Simulation summary

Crystal; Space group; Theory; Remark; Result
Fm-3m Pt(110) on Pnnm OsSb2(110); -; r2SCAN+rVV10 with HSE06 band edges; this method failed a lab check: a barrier's change between two metals on one substrate; "Schottky barrier Φn 0.0604 eV; Schottky barrier Φp 0.824 eV"
P4/mbm Hf3Si2(110) grown on R-3m SnSb2Te4(0001); -; r2SCAN+rVV10; -; "shortest film–substrate distance 2.69 Å; interface dipole barrier -0.386 eV"
Im-3m Na(110) on P63/mcm Zr5Si3(10-11); -; r2SCAN+rVV10; -; "ideal work of separation 1.17 J m⁻²; shortest film–substrate distance 2.90 Å; Φ(Na) − Φ(Zr5Si3) -0.438 eV"
Al3Ni on amorphous HfO2; -; r2SCAN; "a learned potential made the glass; this method failed a lab check: effective work function on HfO₂"; effective work function 3.51 eV
NaPd4Zn8; I4/mmm; r2SCAN; the crystal is unstable; energy released on reaction with solid magnesium 0.59 eV per Mg atom
P6/mmm YSi2(10-11) grown on Pnna GeAsSe(001); -; r2SCAN+rVV10; this method failed a lab check: work of separation; ideal work of separation 0.352 J m⁻²
ZrTi2Sb; P42/mmc; r2SCAN; -; "theoretical density 6.61 g/cm3; decomposition energy (negative if stable) 166 meV/atom; cohesive energy 4.81 eV atom⁻¹; density of states at the Fermi level 1.11 per eV per atom"
junction between Ga0.5625Al0.4375P and GaP0.5625As0.4375, coherently strained to (001)-oriented AlAs0.125P0.875; -; HSE06 + SOC; -; "conduction band offset Ec(GaAs0.4375P0.5625) − Ec(Al0.4375Ga0.5625P) 0.346 eV; valence band offset Ev(Al0.4375Ga0.5625P) − Ev(GaAs0.4375P0.5625) -0.533 eV; computed bandgap of Ga0.5625Al0.4375P 2.15 eV; computed bandgap of GaP0.5625As0.4375 1.96 eV"